Computed values

According to HSE06, Al_Ti in an amorphous-Al₂O₃ stack between TiN(001) electrodes carrying 5.2×10¹⁴ additional O per cm² (2.0 Å from the electrode's outer plane at interface 1, at a site bonded to 5 N + 1 O, 8.6×10¹³ per cm²) (remark: one site in one model; the defect moves or rebonds away from this site; includes another atom's leaving its site) has a net atomic charge of Al from Bader analysis of 2.58 e.

At the HSE06 level, the Al adatom defect in free-standing monolayer phosphorene (remark: such sites, shapes and spins missed their lab check) shows an atomic charge of Al by Bader partitioning, total charge 0 of 1.99 e, a N_↑ − N_↓ (q = -1) of 0.0 μ_B, a nearest-neighbor distance of the Al atom (to P) in the -1 charge state of 2.32 Å and an atomic charge of Al by Bader partitioning, total charge -1 of 2.03 e.

According to r2SCAN+rVV10, an aluminum interstitial (Alᵢ) in h-BN [P6₃/mmc] (remark: this charge state isn't settled) has a net atomic charge of Al from Bader analysis, defect charge state -2 of 2.28 e.

According to r2SCAN+rVV10, a top Al atom (originally bonded to 3 O) carrying 2 CH3COO (the surface has 2 H on its O atoms) on clean amorphous Al₂O₃ surface (1.11 nm² cell) (remark: one patch of a glass that a learned potential made) has an atomic charge of Al from Bader analysis of 2.60 e, a total Bader charge of the ligands of -1.77 e, an outward displacement Δz of the aluminum atom of 0.66 Å, a minimum bond length of the Al atom to the surface of 1.77 Å and a remaining back-bond count of the Al atom to the surface of 3.

At the r2SCAN level, an aluminum interstitial (Alᵢ) in ZnInGaO₄ [R3m] (remark: the guest may have taken a host atom's site) shows a net atomic charge of Al from Bader analysis, defect charge state +3 of 2.58 e.

According to HSE06, Al on Ti's site in a stack of amorphous HfO2 between Ti3AlC(001) electrodes (in the electrode's outer plane at interface 1, at a site bonded to 4 Al + 1 C + 1 O, 7.2×10¹³ per cm²) (remark: one site in one model; run without spin) has a net atomic charge of Al from Bader analysis of 1.46 e.

According to r2SCAN+rVV10, a top Al atom (originally bonded to 5 F) carrying 2 H (the surface has 2 F fewer) on five-coordinate site of α-AlF₃(011̄2) (1.92 nm² cell) has an atomic charge of Al from Bader analysis of 2.56 e, a total Bader charge of the ligands of -1.55 e, an outward displacement Δz of the aluminum atom of -0.15 Å, a minimum bond length of the Al atom to the surface of 1.77 Å and a remaining back-bond count of the Al atom to the surface of 3.

According to PBEsol, Al on Mo's site in a stack of monoclinic HfO2(010) between Mo(110) electrodes with 5.6 more O per nm² (in the electrode's outer plane at interface 1, at a site bonded to 9 Mo + 2 O, 9.4×10¹³ per cm²) (remark: one site in one model) has a net atomic charge of Al from Bader analysis of 1.62 e.

According to r2SCAN, an aluminum substitutional on tellurium (Al_Te) in paratellurite (TeO₂) has a net atomic charge of Al from Bader analysis, defect charge state -1 of 2.59 e and a net atomic charge of Al from Bader analysis, defect charge state -3 of 2.60 e.

At the PBEsol level, Al in place of N in a stack of (010) monoclinic HfO₂ between (001) TiN electrodes (2.4 Å from the electrode's outer plane at interface 1, at a site bonded to 5 Ti, 9.4×10¹³ per cm²) (remark: one site in one model; the defect moves or rebonds away from this site) shows a net atomic charge of Al from Bader analysis of 2.46 e.

According to r2SCAN, interstitial Al in rutile SnO2 [P42/mnm] has a net atomic charge of Al from Bader analysis, defect charge state +3 of 2.58 e.

According to PBEsol, Al on W's site in a stack of orthorhombic Hf0.5Zr0.5O2 between W(001) electrodes with 6.0 more O per nm² (in the electrode's outer plane at interface 1, at a site bonded to 2 O + 6 W, 7.5×10¹³ per cm²) (remark: one site in one model) has a net atomic charge of Al from Bader analysis of 2.08 e.

At the r2SCAN+rVV10 level, a neutral Al atom on Ga's site in GaN(112̄0) clean surface (1.14 nm² cell) shows a Bader charge of the Al atom (in the top atomic layer) of 2.44 e, a Bader charge of the Al atom (in the second atomic layer) of 2.50 e, a Bader charge of the Al atom (in the third atomic layer) of 2.49 e, a Bader charge of the Al atom (in the fourth atomic layer) of 2.50 e and a Bader charge of the Al atom (in the fifth atomic layer) of 2.50 e.

According to HSE06, Al in place of N in a stack of (010) monoclinic ZrO₂ between (001) TiN electrodes (2.4 Å from the electrode's outer plane at interface 1, at a site bonded to 5 Ti, 9.2×10¹³ per cm²) (remark: one site in one model; the defect moves or rebonds away from this site; includes another atom's leaving its site) has a net atomic charge of Al from Bader analysis of 2.53 e.

At the r2SCAN level, an aluminum substitutional on silicon (Al_Si) in zircon-type HfSiO₄ shows a net atomic charge of Al from Bader analysis, defect charge state -1 of 2.57 e.

At the r2SCAN+rVV10 level, a top Al atom (originally bonded to 4 F and 2 O) carrying 1 Me2amd (the surface has 1 F fewer; Me2amd = N,N'-dimethylacetamidinate) on AlOF (amorphous) (in a rebuilt form of the surface, 1.39 nm² cell) (remark: one site of one small amorphous model) shows an atomic charge of Al from Bader analysis of 2.61 e, a total Bader charge of the ligands of -0.76 e, an outward displacement Δz of the aluminum atom of 0.07 Å, a minimum bond length of the Al atom to the surface of 1.80 Å and a remaining back-bond count of the Al atom to the surface of 5.

According to r2SCAN, an aluminum interstitial (Alᵢ) in zincblende GeSi has a net atomic charge of Al from Bader analysis, defect charge state +1 of 1.48 e.

At the r2SCAN+rVV10 level, a neutral Al atom on Si's site in hydrogen-covered 4H-SiC(0001) (0.98 nm² cell) shows a Bader charge of the Al atom (in the top atomic layer) of 2.36 e, a Bader charge of the Al atom (in the third atomic layer) of 2.40 e, a Bader charge of the Al atom (in the fifth atomic layer) of 2.40 e and a Bader charge of the Al atom (in the top atomic layer, without that site's H) of 2.34 e.